Simulation summary

CCSD(T)//ωB97X-D3(BJ) predicts that the gas-phase dissociative electron attachment e⁻ + Me2S → SMe + CH3⁻ (parent molecule: dimethyl sulfide) (remark: not checked against measurements) has a 0 K thermochemical threshold energy of 3.02 eV.
r2SCAN on PBEsol geometries gives randomly distributed B interstitials in Al (Fm-3m, cubic) (12.0 defects per 100 lattice sites) an approximate percentage of the projected density of states at EF on Al atoms of 81 % and an approximate percentage of the projected density of states at EF on B atoms of 19 %.